DFT results

Calculations on the reaction H2O(g) → O(surface) + H2(g) on monolayer MoS2, after adsorbing 11.5 O per nm² (1.40 nm² cell) with HSE06//r2SCAN+rVV10 (remark: not checked against measurements; a rebuilt layer, which a real surface needn't reach) yield a mean ΔE<sub>rxn</sub> from zero up to this coverage of 1.64 eV.